Simulation summary

When Ca on Al's site in wurtzite AlN [P63mc] (charge +1, spin 1, about Cs symmetry, nucleus: Al with 4 N at 1.85 to 1.91 Å, 1.91 Å from the atom with the most spin, mean of 2 alike) is calculated with DD-PBE0 on HSE06 geometries (remark: the isotropic part lacks core polarization), the isotropic ²⁷Al HFCC is -13.9 MHz and the ²⁷Al anisotropic hyperfine constant b (A∥ = a + 2b) is 0.41 MHz.